Computed values

When a surface Co atom (bonded to 9 Co, and to O of the adsorbate; 0.1 Å above the adsorbate-free surface's top heavy atom) beside intact adsorbed tricarbonyl(1,3-cyclohexadiene)ruthenium on pristine cobalt (0001) substrate (surface coverage 1.19 nm⁻²) is calculated with RPBE ΔSCF on r2SCAN+rVV10 geometries (remark: its lab check passed, but had no case like this; about the mean of a spin-split line), the Co 2p3/2 CLS relative to the substrate component is -0.25 eV.